DFT results

Formula  System  Theory  Remark  Nuclear quadrupole coupling constant C_Q of ¹⁷O [MHz]
InGaZnO4 (amorphous)  O atom (bonded to 1 In and 3 Zn at 1.87 to 2.20 Å), pristine, quenched model 2  r2SCAN with semicore states  such values missed their lab check; a learned potential made the glass  -2.57